Computed values

[ωB97M-V with measured sublimation enthalpies] reaction Ir(C2H4)2(acac)(g) + 1.528 B2H6(g) → Ir(s) + 1/2 Hacac(g) + 11/6 CH3CHCH2(g) + CO(g) + 55/18 BH3(g), Hacac: acetylacetone (enol), acac: acetylacetonate (remark: this method missed its lab check): ΔH(298 K) of reaction = 2.27 eV
[r2SCAN] amorphous oxide with a metal composition of In:Ga:Zn = 1:1:4, O atom (bonded to 2 In and 2 Zn; 3.87 Å from the defect) at interstitial H (charge -1; as H on metal; nearest metals In at 1.8 Å, In at 2.1 Å, Zn at 2.2 Å, Zn at 2.4 Å and Zn at 3.2 Å) (remark: such values missed their lab check; a learned potential made the glass; usually not the lowest form at this charge): ¹⁷O quadrupolar coupling constant C_Q = 2.84 MHz, η (EFG) = 0.40
[r2SCAN] In-Ga-O in the amorphous phase (In:Ga at. ratio 2:1), O atom (bonded to 3 In and 1 Ga; 3.31 Å from the defect) at an O vacancy (charge +2; the missing O was bonded to 2 In and 1 Ga; nearest metals In at 2.2 Å, In at 2.2 Å, Ga at 2.9 Å, In at 3.1 Å and Ga at 3.2 Å) (remark: not checked against measurements; a learned potential made the glass; without the cell's charged background, about 0.2 eV higher per unit of positive charge; with the core hole its sign may differ): initial-state oxygen 1s core-electron binding energy minus its mean value in the film without defects = 0.17 eV, initial-state oxygen 1s core-electron binding energy minus that of the same atom without the defect = 0.11 eV
[DD-r2SCAN] rutile SnO2, scandium incorporated on the tin sublattice, net magnetization 1 μB (q = 0), 0 μB (q = -1) (remark: from an extrapolated curve; such barriers missed their lab check, and real ones can be far lower): Marcus activation energy for electron capture by the defect in charge state 0 = 0.41 eV, classical hole-capture energy barrier from the crossing of the configuration-coordinate curves, initial charge -1 = 0.00 eV, E_b (Marcus), hole capture, q = -1 = 0.00 eV
[HSE06] tetragonal perovskite BaTiO3, iridium incorporated on the titanium sublattice (remark: the perfect host is probably unstable at 0 K): minimum stable charge state = -1 e
[LDA] polar orthorhombic (Pca21) HfO2 with Ti on 12.5% of the cation sites, (001) film at 0% biaxial strain, one quasi-random Hf28Ti4O64 cell, uniform polarization reversal with the polar and spacer layers swapping roles (remark: not checked against measurements): activation barrier for ferroelectric switching = 49.2 meV per formula unit, total energy change on polarization reversal with the dopant configuration frozen = 0.3 meV per formula unit, spontaneous polarisation along c, taken as half the switched charge = 58.4 μC/cm²
[PBEsol] polar Pca2₁ Hf0.5Zr0.5O2 with cation-site fractions of 6.25% La and 6.25% Ta, (001) film with ε_xx = ε_yy = 0% in the film plane, one Hf14Zr14La2Ta2O64 SQS supercell, homogeneous reversal via space group Pbcm, O atoms traversing the cation planes (remark: the same calculation in r2SCAN+rVV10 missed its lab check; real films switch at far lower fields): ideal coercive field from the steepest point of the switching energy profile, forward = 16.5 MV/cm, E_c (intrinsic, max. path slope, backward) = 16.0 MV/cm
[HSE06] Cl adatom on freestanding monolayer 2H-MoS2 under 4% biaxial tensile strain (remark: a charge is only barely stable): most stable charge state for E_F at midgap = 0.00 e, most positive thermodynamically stable charge = 1 e, lowest stable charge state = -1 e
[ωB97M-V//ωB97X-D3(BJ)] gas-phase dissociative ionization e⁻ + MnCp(CO)2(OH2) → MnCp(CO)2 + H2O⁺ + 2 e⁻ (remark: not checked against measurements; the double hybrid and the other functionals disagree; a ground state's spin is unsure): minimum energy thermochemically required for the reaction at 0 K = 13.02 eV
[RPBE] tungsten replacing aluminum at a Σ9 (221)/[1-10] symmetrical tilt grain boundary in RuAl with the CsCl structure, 1.25 solute atoms/nm² (remark: not checked against measurements; the solute's site lies off the boundary plane): E_seg (best site, relative to the matching site in bulk RuAl, negative if bound) = 0.32 eV
[r2SCAN on HSE06 geometries] monoclinic ZrO2 in P21/c, Pb on Zr's site, charge +1, spin 1/2, about C1 symmetry, nucleus: Zr with 7 O at 2.08 to 2.23 Å, 2.08 Å from the atom with the most spin (remark: the isotropic part lacks core polarization; in a test radical the isotropic part was over 25% off the all-electron value): ⁹¹Zr anisotropic hyperfine coupling constant b (A∥ = a + 2b) = -0.59 MHz
[r2SCAN on HSE06 geometries] wurtzite AlN in P63mc, no. 186, vanadium incorporated on the aluminum sublattice, charge +1, spin 1/2, about Cs symmetry, nucleus: Al with 4 N at 1.88 to 1.92 Å, 3.12 Å from the atom with the most spin (remark: sensitive to the k-mesh): ²⁷Al quadrupolar coupling constant = 3.91 MHz, spin-up minus spin-down electron count in the atom's Voronoi cell = 0.002 electrons
[HSE06 on r2SCAN geometries] In-Ga-O in the amorphous phase (In:Ga at. ratio 1:2), Ga atom (bonded to 5 O; 3.91 Å from the defect) at an O vacancy (charge 0; the missing O was bonded to 1 In and 2 Ga; nearest metals In at 1.6 Å, Ga at 1.7 Å, Ga at 2.4 Å, Ga at 3.2 Å and Ga at 3.7 Å) (remark: such values missed their lab check; a learned potential made the glass): C_Q (e²qQ/h) of ⁷¹Ga = 17.5 MHz
[PW6B95-D3(BJ)//ωB97X-D3(BJ)] reactant complex of the gas-phase ligand exchange Ir(EtCp)(CO)2 + Al(CH3)3 → Ir(CH3)(CO)2 + Al(EtCp)(CH3)2, singlet state (remark: not checked against measurements): H_rel (298 K, separated reactants as zero) = -68.1 kJ/mol
[optB88-vdW//rev-vdW-DF2] CH2CC* fragmentation step giving CH2* + C2* on a Ti5Si3(0001) slab with an Si/Ti mixed termination (remark: not checked against measurements; the program warned about an electronic state; an adsorbed atom has sunk below the surface): energy of reaction with all species adsorbed separately = -1.64 eV
[rev-vdW-DF2//r2SCAN+rVV10] H-covered Ge(100)-(2×1) at 1 ML (one H per dimer atom), reaction Ge-H* + MgCp2 → Ge-Mg(C5H5)* + CpH (ligand exchange on a hydrogen-ended surface), 1.28 nm² slab cell (remark: not checked against measurements): ΔE_ads before reaction (negative if bound) = -0.42 eV, overall reaction energy, from separated reactants to separated products = 0.22 eV, energy of the adsorbed products relative to the separated reactants, before desorption = -0.17 eV, ΔE_des of the gaseous product = 0.39 eV
[rev-vdW-DF2] surface reaction Si3H8(ads) → SiH3SiHSiH3(ads) + H(ads) on Ni/Si-terminated NiSi(111) initially covered with PF3 at 2.6 per nm², simulation cell of 1.16 nm² in the surface plane (remark: this method missed its lab check on clean surfaces' barriers; an adsorbed state may be short-lived): forward activation barrier from the adsorbed reactant = 0.22 eV
[DD-PBE0 + transition-state theory with r2SCAN prefactors] oxygen vacancy in amorphous gallium–zinc oxide (Ga:Zn atomic ratio 2:1), site-averaged (remark: a learned potential made the glass; not checked against measurements): log10 k_hop(100 °C) in s⁻¹, minimum-E_m vacancy jump, vacancy charge +2 = 2.3
[rev-vdW-DF2//r2SCAN+rVV10] bare Cu(111) facet, reaction SiH3* → SiH2* + H* (further dissociation; following SiH4 → SiH3* + H*; the grafted Si is bonded to three Cu of the surface), 0.88 nm² slab cell (remark: not checked against measurements): energy of the products relative to the reactants = 0.25 eV, energy of reaction to the product, lowest-energy site found = 0.12 eV
[DD-PBE0 on HSE06 geometries] α-quartz SiO2 in P3221, B on Si's site next to interstitial Li, charge -1, spin 1/2, about C1 symmetry, nucleus: O with 2 Si at 1.60 to 1.75 Å and 1 Li at 2.09 Å, 1.75 Å from the atom with the most spin (remark: this charge is never the stable one): ¹⁷O Fermi contact term = -205 MHz, axial component of the ¹⁷O hyperfine tensor, (A∥ − A_iso)/2 = -14.8 MHz, e²qQ/h for ¹⁷O = -4.76 MHz, spin-up minus spin-down electron count in the atom's Voronoi cell = 0.115 electrons
[r2SCAN + T-matrix and Boltzmann transport] wurtzite ZnO, chromium incorporated on the zinc sublattice, defect charge +2, spin moment 2 μ_B, concentration 1·10²⁰ cm⁻³, RTA solution at T = 300 K, neglecting scattering by free electrons and holes (remark: this method missed its lab check on dopants that give free carriers; the defect's scattering is probably a little low; leaves out scattering by the defect's spin or reorientation): cut-off frequency below which phonon modes account for 50% of the lattice heat conduction = 1.9 THz, phonon MFP at 50% thermal conductivity accumulation = 130 nm
[RPBE] cubic In2O3 in Ia-3, no. 206, C-type structure, [1-11] shear on the (011) plane, all other stress components zero: Cauchy shear stress at 21% shear strain = 9.69 GPa, Cauchy shear stress at 22% shear strain = 9.74 GPa, Cauchy shear stress at 24.5% shear strain = 9.49 GPa
[PBE0-D3(BJ) on r2SCAN+rVV10 geometries] vitreous HfSiO4, reaction Hf-O + H2S → Hf-SH + H-O of one molecule with one Hf-O bond, single representative site, r(Hf–O) = 2.07 Å, 6 O on the attacked Hf, 1 Si + 2 Hf on the leaving O, angles to the bond 100°/141° (remark: the same calculation in r2SCAN+rVV10 missed its lab check on reaction energies; a learned potential made the glass; other bonds change too; the search is unsure in glasses with a metal; the attacked bond doesn't fully break): Δ_rE relative to the infinitely separated molecule and glass, negative if exoergic = 0.62 eV
[HSE06 on r2SCAN geometries] CeO2 in Fm-3m, fluorite-type structure, in tension along [100], other stresses relaxed (remark: the same calculation in r2SCAN missed its lab check; in r2SCAN an instability sets in before the peak): theoretical tensile strength (estimated at the strain of the r2SCAN stress peak) = 88.8 GPa
[r2SCAN] hexagonal TaN in P-62m, no. 189, osmium diffusing by the vacancy mechanism, substituting for Ta, as a complex with a vacant Ta site: Bader charge on Os in the most stable configuration = 0.20 e, magnetic moment of Os in the lowest-energy state = 0 μB, ground-state relaxation volume = -5.1 Å^3, shortest Os-N distance in the lowest-energy state = 1.99 Å
[r2SCAN ΔSCF on r2SCAN+rVV10 geometries] TiSi2(001) (Strukturbericht C54, clean surface), surface Ti atom (bonded to 7 Si, and to N and Ti of the adsorbate; 0.2 Å above the adsorbate-free surface's top heavy atom) beside reacted Ti(NEtMe)4 (split into C9H24N3Ti (on Si and Ti) and C3H8N (on Ti)), areal coverage of 0.64 per square nanometer (remark: its lab check passed, but had no case like this; the thin slab distorts; the surface is metastable, as it has a lower form; its calibration, in a metal, may not carry over; other products may be lower): Ti 2p3/2 core-level binding energy relative to E_F (calibrated against one experimental peak) = 454.21 eV
[B3LYP-D4/C-PCM] SiH3-GeH3 + OH⁻ + N(CH3)4⁺ in water, first intermediate of Si-Ge bond cleavage (cluster model of SiGe), 3 further explicit waters, etchant at 1 mol/L, its parts already together, associative path; at this point: adduct: distance between the central Si and the leaving Ge = 2.783 Å, Si–O bond distance (new bond) = 1.781 Å, ∠(new bond, bond to LG) = 175 degrees
[r2SCAN] diffusion of the interstitial O along the Σ5 (310)[001] symmetric tilt grain boundary in fluorite CoSi2 (remark: not checked against measurements): migration barrier along [001] = 1.77 eV, migration barrier along [1-30] = 1.45 eV, excess migration barrier over bulk for the easiest direction = 0.29 eV, migration barrier in the easiest direction minus the bulk's, plus the segregation energy = -1.21 eV
[harmonic transition-state theory on rev-vdW-DF2] the reaction ZrHF3* + H* → ZrF3* + H2* on Al-terminated D023-ZrAl3(110) (remark: this method missed its lab check on barriers; the saddle is mainly another motion than the bond's breaking): log10 of the forward rate coefficient in s⁻¹ per surface site at 200 °C, for unit coverages of the reactants = -0.1, log10 of the forward rate coefficient in s⁻¹ per surface site at 300 °C, for unit coverages of the reactants = 2.6, log10 of the forward rate coefficient in s⁻¹ per surface site at 400 °C, for unit coverages of the reactants = 4.5, log10 of the reverse rate constant in s⁻¹ at 300 °C, per site at unit coverages = 7.7
[r2SCAN molecular dynamics] initially bare Mo(110), then modified (added N: 7.2 per nm²), recoil ejection of MoN from the surface, kick along the outward normal to the group MoN as a whole with ligands that it shared with its neighbours, which has 10 Mo-Mo, 1 Mo-N and 2 N-Mo bonds to the surface and whose Mo lies 1.01 Å below the highest atom, 0.84 nm² cell at 0 K, one trajectory after a recoil of 16.71 eV, the departing fragment being the kicked atoms with any ligands that hung on them, less any that have broken away: E_⊥ of the departing fragment at 9.68 fs = 14.91 eV, E_⊥ of the departing fragment at 20.18 fs = 11.96 eV, E_⊥ of the departing fragment at 31.38 fs = 9.58 eV, E_⊥ of the departing fragment at 45.46 fs = 7.05 eV, E_⊥ of the departing fragment at 60.74 fs = 5.19 eV, E_⊥ of the departing fragment at 76.95 fs = 6.60 eV
[HSE06 ΔSCF on r2SCAN+rVV10 geometries] non-crystalline Al2O3 carrying 7.2 OH per nm² of surface, N atom (bonded to 2 C and Hf, and to Al of the surface) of intact adsorbed Hf(NEtMe)4, areal coverage of 0.45 per square nanometer (remark: its lab check passed, but had no case like this; one small patch, and a learned potential made the glass; the surface is metastable, as it has a lower form; at best metastable, as a reacted form is lower): BE(N 1s) relative to E_vac of the surface prior to adsorption (single-line experimental calibration) = 403.45 eV
[HSE06] 3C-SiC in F-43m, no. 216, indium incorporated on the carbon sublattice, net charge: +1, number of unpaired electrons: 2 (remark: rough, as its electronic state depends on the k-points): on-site IFC of In (softest axis) = 15.3 eV/Å², In self-force constant in the principal direction of intermediate stiffness = 15.3 eV/Å², largest eigenvalue of the on-site force-constant matrix of In = 24.4 eV/Å²